{"compound": "Bi4Na3Te8", "space_group": "P-3m1, trigonal", "method": "r2SCAN+rVV10", "D_calc [g/cm^3]": 6.52, "signed distance to the hull of all other phases (positive above) [meV/atom]": 40, "cohesive energy per atom [eV atom⁻¹]": 2.76, "DOS(E_F) [per eV per atom]": 0.43}
{"compound": "Bi3O7As", "space_group": "R3m, rhombohedral", "method": "r2SCAN", "heat of formation [eV atom⁻¹]": -1.32}
{"compound": "Zn2Mo3N", "space_group": "P4132, cubic", "system": "(110)-oriented surface", "method": "r2SCAN", "E_vac − E_F [eV]": 4.40}
{"compound": "CuGe12Si16P3", "space_group": "P1", "method": "r2SCAN+rVV10", "heat of formation [eV atom⁻¹]": 0.02}
{"compound": "NdLaCs2Se4", "space_group": "P2/m, monoclinic", "method": "r2SCAN+rVV10", "remark": "4f levels left out", "calculated E_gap [eV]": 2.26}
{"compound": "VTi2O5", "space_group": "Cmcm, orthorhombic", "method": "HSE06", "D_calc [g/cm^3]": 4.12, "signed distance to the hull of all other phases (positive above) [meV/atom]": 37}
{"compound": "CdNi4O5", "space_group": "P4/nmm", "method": "r2SCAN+U", "magnetic moment per atom [Bohr magnetons per atom]": 0.00}
{"compound": "SrLi2O2", "space_group": "P-3m1, trigonal", "method": "r2SCAN", "heat of formation [eV atom⁻¹]": -2.31}
{"compound": "W3HfNaSi8N16", "space_group": "P-6m2, hexagonal", "method": "r2SCAN", "K_0 [GPa]": 104}
{"compound": "Cs3BiS4", "space_group": "Pnma", "system": "(021) surface", "method": "r2SCAN", "IP [eV]": 4.09}
{"compound": "ZrY5N6", "space_group": "P63/mmc, hexagonal", "system": "(11-22)-oriented surface", "method": "r2SCAN", "E_vac − E_F [eV]": 2.87}
{"compound": "AlGaFeSe4", "space_group": "I-4, tetragonal", "method": "HSE06", "calculated E_gap [eV]": 2.78}